Crystal	Symmetry	System	Method	Remark	Q_eff (Pt vacancy, ∥ c, 300 °C), formation plus migration [eV]	Q_eff (Pt interstitial, ∥ c, 300 °C), formation plus migration [eV]
Pt2Si	I4/mmm	0.2 at.% excess Si	PBEsol + dilute-defect thermodynamics	the same calculation in r2SCAN missed its lab check on diffusion in compounds	2.22	4.45